| formula | space group | case | theory | remark | result |
|---|---|---|---|---|---|
| TaCl3Br | Immm | neutral Va_Cl (1-fold site), 30-atom cell | EV93 | - | cell spin magnetic moment 0.988 μB; largest local spin magnetic moment μ_spin 0.403 μB |
| orthorhombic perovskite potassium niobium oxide | - | N_O (5-fold site), 1 in 24 | HSE06 | doubtful | calculated widest band gap in the vicinity of the Fermi level 1.871 eV |